Computed values

[DFT (PBEsol)] Hf4W2Al5Sn [C2], middle pair: density of states within about 0.4 eV of the Fermi level = 0.609 states/eV per atom, interaction energy of the pair (negative for attraction) = -0.057 eV
[HSEsol] AgBrCl, two-dimensional crystal (remark: doubtful: the run may have ended in a false, metastable or unconverged electronic or spin state): density of states within about 0.4 eV of the Fermi level = 0.701 states/eV per atom
[DFT (PBEsol)] beta-MoGe2 [I4/mmm], Mn substituting for Ge, 5.56% Mn: density of states within about 0.4 eV of the Fermi level = 0.324 states/eV per atom, spin polarisation near the Fermi level = 20.42 %, net spin moment of the cell = 3.615 μB, largest spin moment on one atom = 3.386 μB
[v2-sregTM] Y5Ir2Sb [I4/mcm], La_{Y} defect (3-fold site), 10% La-doped: density of states within about 0.4 eV of the Fermi level = 0.881 states/eV per atom
[AM05] Au4InSn2 [Pbam], Pt_{Au} defect (next to 2 Au, 2 In and 3 Sn), substitution level 1/16 (remark: doubtful): density of states within about 0.4 eV of the Fermi level = 0.317 states/eV per atom
[TASK] SrRhF6 [R-3m]: density of states within about 0.4 eV of the Fermi level = 0.514 states/eV per atom, spin polarisation near the Fermi level = -92.65 %, largest spin moment on one atom = 0.690 μB
[hybrid DFT (HSE06)] La5Ag4Zn [P4/mmm]: density of states within about 0.4 eV of the Fermi level = 0.760 states/eV per atom
[BEEF-vdW] AuSn3Sb2 [I4/mmm], neutral V_{Au} defect, 30-atom simulation cell: density of states within about 0.4 eV of the Fermi level = 0.502 states/eV per atom
[GAM] Co6Ga5Al [Cmmm], neutral V_{Ga} defect (site 2 of 3), 36-atom simulation cell: density of states within about 0.4 eV of the Fermi level = 0.533 states/eV per atom
[DFT (PBEsol)] Hf3VO8 [C2/m], neutral H_{i} defect, 36-atom simulation cell: density of states within about 0.4 eV of the Fermi level = 0.289 states/eV per atom, spin polarisation near the Fermi level = 99.68 %, net spin moment of the cell = 4 μB, largest spin moment on one atom = 1.171 μB
[r2SCAN+rVV10] NiPtAl4 [P4/mmm]: density of states within about 0.4 eV of the Fermi level = 0.402 states/eV per atom
[hybrid DFT (HSE06)] Zr2Ti3VN8 [Cm]: density of states within about 0.4 eV of the Fermi level = 0.069 states/eV per atom